First-principles data

Q: What does r2SCAN+rVV10 give for ZrUSrS<sub>6</sub> in P-31c, #163?
A: The S quadrupolar coupling constant C<sub>Q</sub> (absolute value) is 2.33 MHz and the highest ν<sub>NQR</sub>(S) is 1.24 MHz.